Computed values

DFT-HSE06 gives near-interfacial nitrogen vacancy in the Al2O3/GaN(0001) system (6.2 Å into GaN from interface 2, N-polarity (000-1) face of GaN touching Al2O3, 4 bonds to Ga) (remark: one site in one model; a metastable level; this method missed its lab check) a defect transition level above the valence band of GaN for charge +2 → +1, without lattice relaxation after the transition of 1.30 eV, a lattice relaxation energy following the vertical +2 → +1 transition of 0.95 eV, a defect transition level above the valence band of GaN for charge +1 → +2, without lattice relaxation after the transition of -0.49 eV, a lattice relaxation energy following the vertical +1 → +2 transition of 0.84 eV and a mass-weighted structural difference between the equilibrium geometries in charge states +2 and +1 of 3.6 amu^½ Å.